Calculated properties

formula, symmetry, theory, remark, magnetic moment [Bohr magnetons per atom]
PaSbO5, "C2/c, no. 15", DFT (r2SCAN), -, 0.00
CoTe (cobalt monotelluride), "F-43m, no. 216", r²SCAN+rVV10, -, 0.00
Ba8Ta7WO16N8, "P4mm, no. 99", DFT (r2SCAN), -, 0.00
La7Y24GaO48, "R-3, no. 148", hybrid DFT (HSE06), -, 0.00
LaGaTe2, "R-3m, no. 166", HSE06+D3, -, 0.00
AlS, R3m, r²SCAN+D4, -, 0.00
Na2SnSe3, "P2_1/c, no. 14", HSE06+D3, -, 0.00
Ba2InIrO6, "P-3m1, no. 164", DFT (r2SCAN), the magnetic order is undecided, 0.20
LiMgInSe3, "Cm, no. 8", r²SCAN+rVV10, -, 0.00
Ba2Mg3F10, "C2/m, no. 12", r²SCAN+rVV10, -, 0.00
KHgBr3, "C2/c, no. 15", r²SCAN+rVV10, -, 0.00
Sb(BF4)F4, P21/c, r²SCAN+rVV10, -, 0.00
Rb4BiAl(IO3)10, "C2, no. 5", r²SCANh, -, 0.00
HfSi2O6, C2/c, r²SCAN+rVV10, -, 0.00
Bi3RuTa12O36, P1, DFT (r2SCAN), the magnetic order is undecided, 0.10
orthorhombic bismuth metasilicate, "Cmc2_1, no. 36", r²SCAN+rVV10, -, 0.00